Zr in Al at 450 K | DFT (r2SCAN) | GB segregation energy at the energetically preferred site: -0.743 eV | excess volume per solute atom: 9.44 Å³
Pd impurity in Pt at T = 700 K | DFT (r2SCAN) | GB segregation energy at the energetically preferred site: -0.053 eV | excess volume per solute atom: -0.528 Å³
Au impurity in Pt at T = 900 K | DFT (r2SCAN) | GB segregation energy at the energetically preferred site: -0.383 eV | excess volume per solute atom: 1.98 Å³